{"compound": "Ge6HBr5", "space_group": "P3m1", "method": "HSE06 with spin-orbit coupling", "offset of the lowest direct bandgap above the fundamental bandgap (HSE06 hybrid functional with spin–orbit interaction) [eV]": 0.00, "HSE06 band gap reduction due to spin-orbit coupling [eV]": 0.12}
{"compound": "Tl2Se2S", "space_group": "Cmc21", "method": "HSE06 with spin-orbit coupling", "offset of the lowest direct bandgap above the fundamental bandgap (HSE06 hybrid functional with spin–orbit interaction) [eV]": 0.33, "HSE06 band gap reduction due to spin-orbit coupling [eV]": 0.08}
{"compound": "InOI (indium oxyiodide)", "space_group": "Pmmn", "method": "HSE06 with spin-orbit coupling", "offset of the lowest direct bandgap above the fundamental bandgap (HSE06 hybrid functional with spin–orbit interaction) [eV]": 0.13, "HSE06 band gap reduction due to spin-orbit coupling [eV]": 0.20}
{"compound": "GaGeSe", "space_group": "P63mc", "method": "HSE06 with spin-orbit coupling", "offset of the lowest direct bandgap above the fundamental bandgap (HSE06 hybrid functional with spin–orbit interaction) [eV]": 0.00, "HSE06 band gap reduction due to spin-orbit coupling [eV]": 0.10}
{"compound": "ZnAl2SiP4", "space_group": "P2221", "method": "HSE06 with spin-orbit coupling", "offset of the lowest direct bandgap above the fundamental bandgap (HSE06 hybrid functional with spin–orbit interaction) [eV]": 0.00, "HSE06 band gap reduction due to spin-orbit coupling [eV]": 0.01}
{"compound": "CuAl2Ge2As5", "space_group": "C2", "method": "HSE06 with spin-orbit coupling", "offset of the lowest direct bandgap above the fundamental bandgap (HSE06 hybrid functional with spin–orbit interaction) [eV]": 0.06, "HSE06 band gap reduction due to spin-orbit coupling [eV]": 0.06}
{"compound": "HgIn4P4S", "space_group": "R3m", "method": "HSE06 with spin-orbit coupling", "offset of the lowest direct bandgap above the fundamental bandgap (HSE06 hybrid functional with spin–orbit interaction) [eV]": 0.00, "HSE06 band gap reduction due to spin-orbit coupling [eV]": 0.05}
{"compound": "Ag2SeI6", "space_group": "C2/m", "method": "HSE06 with spin-orbit coupling", "offset of the lowest direct bandgap above the fundamental bandgap (HSE06 hybrid functional with spin–orbit interaction) [eV]": 0.00, "HSE06 band gap reduction due to spin-orbit coupling [eV]": 0.06}
{"compound": "YAgCdP2", "space_group": "P3m1", "method": "HSE06 with spin-orbit coupling", "offset of the lowest direct bandgap above the fundamental bandgap (HSE06 hybrid functional with spin–orbit interaction) [eV]": 0.24, "HSE06 band gap reduction due to spin-orbit coupling [eV]": 0.02}
{"compound": "Cu2ZnTiS4", "space_group": "I-4", "method": "HSE06 with spin-orbit coupling", "offset of the lowest direct bandgap above the fundamental bandgap (HSE06 hybrid functional with spin–orbit interaction) [eV]": 0.41, "HSE06 band gap reduction due to spin-orbit coupling [eV]": 0.01}
{"compound": "LiPa7P4S12", "space_group": "P1", "method": "HSE06 with spin-orbit coupling", "offset of the lowest direct bandgap above the fundamental bandgap (HSE06 hybrid functional with spin–orbit interaction) [eV]": 0.03, "HSE06 band gap reduction due to spin-orbit coupling [eV]": 0.07}
{"compound": "NaAlTe2", "space_group": "I4/mcm", "method": "HSE06 with spin-orbit coupling", "offset of the lowest direct bandgap above the fundamental bandgap (HSE06 hybrid functional with spin–orbit interaction) [eV]": 0.11, "HSE06 band gap reduction due to spin-orbit coupling [eV]": 0.11}
{"compound": "Cs2TeBr6 (cesium hexabromotellurate)", "space_group": "P-3m1", "method": "HSE06 with spin-orbit coupling", "offset of the lowest direct bandgap above the fundamental bandgap (HSE06 hybrid functional with spin–orbit interaction) [eV]": 0.32, "HSE06 band gap reduction due to spin-orbit coupling [eV]": 0.13}
{"compound": "InTeI", "space_group": "Pnnm", "method": "HSE06 with spin-orbit coupling", "offset of the lowest direct bandgap above the fundamental bandgap (HSE06 hybrid functional with spin–orbit interaction) [eV]": 0.00, "HSE06 band gap reduction due to spin-orbit coupling [eV]": 0.29}
{"compound": "K2PdI4 (potassium tetraiodopalladate)", "space_group": "P4/mmm", "method": "HSE06 with spin-orbit coupling", "offset of the lowest direct bandgap above the fundamental bandgap (HSE06 hybrid functional with spin–orbit interaction) [eV]": 0.28, "HSE06 band gap reduction due to spin-orbit coupling [eV]": 0.03}
{"compound": "TlAgTe", "space_group": "Pnma", "method": "HSE06 with spin-orbit coupling", "offset of the lowest direct bandgap above the fundamental bandgap (HSE06 hybrid functional with spin–orbit interaction) [eV]": 0.12, "HSE06 band gap reduction due to spin-orbit coupling [eV]": 0.27}
{"compound": "PbLa2S4", "space_group": "Pnma", "method": "HSE06 with spin-orbit coupling", "offset of the lowest direct bandgap above the fundamental bandgap (HSE06 hybrid functional with spin–orbit interaction) [eV]": 0.06, "HSE06 band gap reduction due to spin-orbit coupling [eV]": 0.27}
{"compound": "LiSbS2", "space_group": "C2/c", "method": "HSE06 with spin-orbit coupling", "offset of the lowest direct bandgap above the fundamental bandgap (HSE06 hybrid functional with spin–orbit interaction) [eV]": 0.07, "HSE06 band gap reduction due to spin-orbit coupling [eV]": -0.02}
{"compound": "zinc-blende indium(III) arsenide", "method": "HSE06 with spin-orbit coupling", "offset of the lowest direct bandgap above the fundamental bandgap (HSE06 hybrid functional with spin–orbit interaction) [eV]": 0.00, "HSE06 band gap reduction due to spin-orbit coupling [eV]": 0.13}
{"compound": "TlPt2S3", "space_group": "P63mc", "method": "HSE06 with spin-orbit coupling", "offset of the lowest direct bandgap above the fundamental bandgap (HSE06 hybrid functional with spin–orbit interaction) [eV]": 0.00, "HSE06 band gap reduction due to spin-orbit coupling [eV]": 0.30}
{"compound": "ZnIn2I4", "space_group": "P21", "method": "HSE06 with spin-orbit coupling", "offset of the lowest direct bandgap above the fundamental bandgap (HSE06 hybrid functional with spin–orbit interaction) [eV]": 0.01, "HSE06 band gap reduction due to spin-orbit coupling [eV]": 0.08}
{"compound": "ordered K0.5Na0.5Te", "space_group": "P63/mmc", "method": "HSE06 with spin-orbit coupling", "offset of the lowest direct bandgap above the fundamental bandgap (HSE06 hybrid functional with spin–orbit interaction) [eV]": 0.00, "HSE06 band gap reduction due to spin-orbit coupling [eV]": 0.28}
{"compound": "HgPt4S5", "space_group": "P2/c", "method": "HSE06 with spin-orbit coupling", "offset of the lowest direct bandgap above the fundamental bandgap (HSE06 hybrid functional with spin–orbit interaction) [eV]": 0.12, "HSE06 band gap reduction due to spin-orbit coupling [eV]": 0.09}
{"compound": "NiSiSe", "space_group": "Pca21", "method": "HSE06 with spin-orbit coupling", "offset of the lowest direct bandgap above the fundamental bandgap (HSE06 hybrid functional with spin–orbit interaction) [eV]": 0.44, "HSE06 band gap reduction due to spin-orbit coupling [eV]": 0.02}